Compound, Space group, Case, Functional, Remark, Surface energy [J m-2]
tetragonal Au2Ga2Y, I4/mmm, "(100) surface, d_slab = 4.0 Å", rMS-RPBEl, doubtful: it includes the strain energy of another functional's geometry, 1.10